When VMo2C (P63/mmc, no. 194) (on the lattice of Ti2VC) is calculated with DFT-r2SCAN, the density of states N(E) averaged over approximately E_F ± 0.2 eV is 0.578 states/eV per atom, the spin polarisation of the electronic states near the Fermi level is 22.06 % and the maximum spin magnetic moment on a single atom is 1.322 μB.
We ran DFT-PBEsol on zinc tin antimonide (R3m, no. 160) and found that its density of states N(E) averaged over approximately E_F ± 0.2 eV is 0.129 states/eV per atom.
When CdCaCs2Sb2 (P-4m2, no. 115) is calculated with PET-OMAD-S (machine-learned potential), the Voigt–Reuss–Hill shear modulus is 9.85 GPa, the VRH Young's modulus is 25.06 GPa, the c11 is 36.40 GPa, the c12 is 9.01 GPa, the c13 is 12.31 GPa and the c33 is 26.12 GPa.
When SrInSn (P63mc) is calculated with DFT-PBEsol, the average volume per atom is 29.1 Å^3/atom.